Compound  Space group  System  Method  Result
CdZn₂S₂Se  I4̄m2  (100) face, film thickness 5.9 Å  DFT (PBEsol)  conduction band minimum below the vacuum level 3.87 eV
TaNb₃C₄  Pmm2  titanium substitutional on tantalum, substitution level 1/4  PET-OMAD-S (machine-learned potential)  substitutional energy -0.43 eV